Formula & Symmetry & Case & Method & Remark & Result \\
\hline
ReRuOsB₆(103) surface & Pmn2₁ & - & r2SCAN meta-GGA & - & surface energy 2.4 J/m2 \\
MgZn3S4 & P-43m & - & r2SCAN meta-GGA & - & D_calc 3.56 g/cc; decomposition energy ΔE_d (compound minus competing phases) 19 meV per atom; atomization energy per atom 3.38 eV atom⁻¹ \\
ScZrN₂ & R3̄m & spin-orbit: if heavy & r2SCAN with the coupling to phonons & - & Sommerfeld coefficient γ (r2SCAN, SOC-corrected where applicable) 3.53 mJ/(mol K²) \\
AgGeSbSe₃(101̄) surface & P2₁/c & - & r2SCAN meta-GGA & - & surface energy 0.1 J/m2 \\
HgRu₂O₆ & P3̄1m & temperature: 300 & Boltzmann equation in PET-MAD, on a structure that the potential relaxed and DFT didn't & - & direction-averaged lattice thermal conductivity at 300 K from the phonon BTE with a machine-learning interatomic potential 3.78 W m⁻¹ K⁻¹; κ_L along the highest-κ_L direction (BTE, MLIP, 300 K) 4.62 W m⁻¹ K⁻¹; lattice thermal conductivity along the least conductive direction at 300 K (BTE, machine-learned potential) 2.11 W m⁻¹ K⁻¹; anisotropy factor κ_lat(max)/κ_lat(min) at T = 300 K from the BTE with MLIP force constants 2.19; orientation-averaged phonon thermal conductivity at 300 K excluding phonon-isotope scattering (BTE with MLIP force constants) 3.81 W m⁻¹ K⁻¹; average phonon linewidth as a percentage of frequency at 300 K from a BTE calculation with a machine learning potential (MLP) 2.49 % \\
KGa(CN₂)₂ & I4/mcm & - & HSE06 hybrid DFT & - & calculated E_g 4.4 eV \\
Mg₇Ga₃Sb₃S₇ & Pmm2 & - & r2SCAN meta-GGA & - & total magnetic moment per atom 0.0 Bohr magnetons per atom \\
AgPtAl₂O₄ & P2/m & - & r2SCAN meta-GGA & the magnetic order is undecided & largest site-resolved magnetic moment 0.13 μ_B; volume magnetization μ_0M 0.04 T; Fermi-level spin polarization magnitude 7 %; magnetic energy difference ΔE = E_other − E_FM (lowest-energy other order) 3 meV per magnetic atom \\